First-principles data

[BLYP] PbClBr (Pnma, orthorhombic): calculated band gap = 3.43 eV
[PBEsol+DMFT] CuFeCoSn2 (Pmma, orthorhombic): calculated band gap = 0.00 eV
[hybrid DFT (HSE06)] GdPd2Si(100) (Pnma, orthorhombic), film thickness 7.3 Å: calculated band gap = 0.00 eV
[r2SCAN+SOC] AcCN2F(010) (P2_1/m, monoclinic), film thickness 6.2 Å: calculated band gap = 3.88 eV
[hybrid DFT (HSE06)] ScPtAgIn, (110) film, about 12 Å thick, with Hg for the outermost Ag: calculated band gap = 0.00 eV
[r2SCAN+SOC] Ta8Au (I4/mmm, tetragonal): calculated band gap = 0.00 eV
[HSEsol] CaZn (R-3m, rhombohedral): calculated band gap = 0.00 eV
[DFT (r2SCAN)] Hf2ZrPt3Al3 (Amm2, orthorhombic): calculated band gap = 0.00 eV